First-principles data

| Compound | Space group | Theory | Result |
|---|---|---|---|
| Bi3Sn3Sr2 | P-62m | r2SCAN+rVV10 | unscreened Drude ħω_p 2.72 eV; minimum unscreened ħω_p over polarizations 2.05 eV; lowest-energy plasmon 12.63 eV; opaque-surface solar absorptance α_sol 46 %; luminous transmittance T_lum for a 10 nm thin film 13 %; width of the photon-energy range with hyperbolic dispersion 0.00 eV |
| Ru3ScB4 | Cmcm | r²SCAN | unscreened Drude ħω_p 2.29 eV; minimum unscreened ħω_p over polarizations 1.15 eV; lowest-energy plasmon 23.51 eV; opaque-surface solar absorptance α_sol 51 %; luminous transmittance T_lum for a 10 nm thin film 19 %; width of the photon-energy range with hyperbolic dispersion 0.19 eV |
| Al2AuMn | P4/mmm | r²SCAN | unscreened Drude ħω_p 4.66 eV; minimum unscreened ħω_p over polarizations 4.43 eV; lowest-energy plasmon 17.15 eV; quasi-static Q_LSPR (−ε_1/ε_2) at 633 nm 0.21; opaque-surface solar absorptance α_sol 36 %; luminous transmittance T_lum for a 10 nm thin film 20 % |
| Ag3As | I4/mmm | r²SCAN | unscreened Drude ħω_p 4.76 eV; lowest-energy plasmon 10.67 eV; quasi-static Q_LSPR (−ε_1/ε_2) at 633 nm 0.14; opaque-surface solar absorptance α_sol 39 %; luminous transmittance T_lum for a 10 nm thin film 25 %; width of the photon-energy range with hyperbolic dispersion 0.00 eV |
| Ta5Al | Cmmm | r²SCAN | unscreened Drude ħω_p 4.38 eV; minimum unscreened ħω_p over polarizations 3.61 eV; lowest-energy plasmon 21.18 eV; quasi-static Q_LSPR (−ε_1/ε_2) at 633 nm 0.06; opaque-surface solar absorptance α_sol 39 %; luminous transmittance T_lum for a 10 nm thin film 19 % |
| Pt14NbTi | P4/mmm | r²SCAN | unscreened Drude ħω_p 4.61 eV; minimum unscreened ħω_p over polarizations 3.71 eV; quasi-static Q_LSPR (−ε_1/ε_2) at 633 nm 0.41; opaque-surface solar absorptance α_sol 30 %; luminous transmittance T_lum for a 10 nm thin film 12 %; width of the photon-energy range with hyperbolic dispersion 0.00 eV |
| Sn4PdIr | P4/mmm | r²SCAN | unscreened Drude ħω_p 5.23 eV; minimum unscreened ħω_p over polarizations 4.95 eV; lowest-energy plasmon 15.25 eV; opaque-surface solar absorptance α_sol 41 %; luminous transmittance T_lum for a 10 nm thin film 21 %; width of the photon-energy range with hyperbolic dispersion 0.00 eV |
| SrHfRh | P4/nmm | r²SCAN | unscreened Drude ħω_p 2.91 eV; minimum unscreened ħω_p over polarizations 1.65 eV; lowest-energy plasmon 11.56 eV; opaque-surface solar absorptance α_sol 51 %; luminous transmittance T_lum for a 10 nm thin film 32 %; width of the photon-energy range with hyperbolic dispersion 0.00 eV |
| Ga2Au2ZrGd | P-6m2 | r²SCAN | unscreened Drude ħω_p 3.84 eV; minimum unscreened ħω_p over polarizations 3.65 eV; lowest-energy plasmon 13.31 eV; opaque-surface solar absorptance α_sol 48 %; luminous transmittance T_lum for a 10 nm thin film 24 %; width of the photon-energy range with hyperbolic dispersion 0.00 eV |
| Bi2In2Ca | Cmcm | r2SCAN+rVV10 | unscreened Drude ħω_p 5.00 eV; minimum unscreened ħω_p over polarizations 2.91 eV; lowest-energy plasmon 12.64 eV; quasi-static Q_LSPR (−ε_1/ε_2) at 633 nm 0.64; opaque-surface solar absorptance α_sol 27 %; luminous transmittance T_lum for a 10 nm thin film 18 % |
| In3Rh2Ti2 | R-3m | r²SCAN | unscreened Drude ħω_p 3.10 eV; minimum unscreened ħω_p over polarizations 2.45 eV; lowest-energy plasmon 13.14 eV; opaque-surface solar absorptance α_sol 48 %; luminous transmittance T_lum for a 10 nm thin film 26 %; width of the photon-energy range with hyperbolic dispersion 0.00 eV |
| In3HgBa | I4mm | r²SCAN | unscreened Drude ħω_p 5.08 eV; minimum unscreened ħω_p over polarizations 3.90 eV; lowest-energy plasmon 9.70 eV; quasi-static Q_LSPR (−ε_1/ε_2) at 633 nm 0.16; opaque-surface solar absorptance α_sol 38 %; luminous transmittance T_lum for a 10 nm thin film 20 % |